NaTlSrF6 [P-31c] by r²SCAN shifted to the HSE06 gap => direct absorption onset at α = 1 μm⁻¹ 6.15 eV, calculated absorption onset energy minus bandgap 0.38 eV, direct absorption onset at α = 10 μm⁻¹ 6.50 eV, α$_{direct}$ at λ = 589 nm 0.00 per μm, maximum theoretical PV efficiency for a 0.5-micrometer-thick absorber (direct absorption only) 0.0 %
KPO$_3$ [Pnma] by r²SCAN shifted to the HSE06 gap => direct absorption onset at α = 1 μm⁻¹ 8.06 eV, calculated absorption onset energy minus bandgap 1.26 eV, direct absorption onset at α = 10 μm⁻¹ 8.97 eV, α$_{direct}$ at λ = 589 nm 0.00 per μm, maximum theoretical PV efficiency for a 0.5-micrometer-thick absorber (direct absorption only) 0.0 %